Simulation summary

At the HSE06 hybrid DFT level, F substituting for C in Ti4ZnGeC2 [P-6m2] (1 in 8) shows a ΔE_sub of -0.54 eV. At the mBEEF level, a neutral gallium monovacancy (next to 2 N) in AlGaNP [Cm] (36-site supercell) shows a computed E_gap (HOMO-LUMO) of 0.000 eV. At the DFT (PBEsol) level, nitrogen substituting for oxygen (1-fold site) in Cr2FeSrO8 [P-3] (substitution level 1/24) shows a ΔE_sub of 3.33 eV. According to DFT (PBEsol), Pd2Ge3 [Pnma] has a N(E) within ~0.4 eV of E_F of 0.243 states/eV per atom, a modulus of rigidity (Hill average) of 53.32 GPa, a modulus of elasticity (Hill average) of 139.2 GPa and a Poisson's ratio (Hill) of 0.305.